Computed values

## monoclinic Sc₈CoZn₂ (space group C2/m)
r2SCAN results
number of electrons in occupied 3d states per Sc atom: 2.0
centroid of the occupied Sc 3d PDOS (EF = 0): -1.32 eV
number of electrons in occupied 3d states per Co atom: 7.9
centroid of the occupied Co 3d PDOS (EF = 0): -2.11 eV
number of electrons in occupied 3d states per Zn atom: 9.9
centroid of the occupied Zn 3d PDOS (EF = 0): -7.36 eV

## monoclinic Ti₂Pd₄In₃ (space group C2/m)
r2SCAN results
elastic modulus c44: 28.6 GPa
elastic modulus c55: 16.1 GPa
elastic modulus c66: 50.4 GPa
elastic modulus c15: 2.6 GPa
elastic modulus c25: -8.4 GPa
elastic modulus c35: -15.2 GPa

## orthorhombic LaAg₂Al (space group Pnma)
r2SCAN results
mean Bader effective charge QB of La: 1.44 e
mean Bader effective charge QB of Ag: -1.01 e
mean Bader effective charge QB of Al: 0.58 e

## CoMnCr2O6 (space group R3)
r2SCAN+U results
average QTAIM atomic volume of Co: 8.9 Å^3
average QTAIM atomic volume of Mn: 6.9 Å^3
average QTAIM atomic volume of Cr: 7.7 Å^3
average QTAIM atomic volume of O: 11.0 Å^3

## orthorhombic MgRh₃Sn₂ (space group Cmmm)
r2SCAN results
average QTAIM atomic volume of Mg: 5.3 Å^3
average QTAIM atomic volume of Rh: 19.5 Å^3
average QTAIM atomic volume of Sn: 16.4 Å^3

## triclinic CuTi₃V₂(PO₄)₆ (space group P1)
r2SCAN+U results
bulk modulus B: 134 GPa

## cubic HfTaFe₄ (space group F4̄3m)
r2SCAN results
number of electrons in occupied 5d states per Hf atom: 3.2
centroid of the occupied Hf 5d PDOS (EF = 0): -2.71 eV
number of electrons in occupied 5d states per Ta atom: 4.0
centroid of the occupied Ta 5d PDOS (EF = 0): -2.68 eV
number of electrons in occupied 3d states per Fe atom: 6.7
centroid of the occupied Fe 3d PDOS (EF = 0): -2.71 eV

## C6H7Br2N (space group P21/c)
r2SCAN+rVV10 results
electron DOS effective mass: 12 m0
Nc at 300 K: 1.1e+21 cm^-3
energy separation to the next conduction band: 0.00 eV
mh*: 15 m0
density-of-states mass md* for holes: 14 m0
effective density of states for holes at T = 300 K: 1.3e+21 cm^-3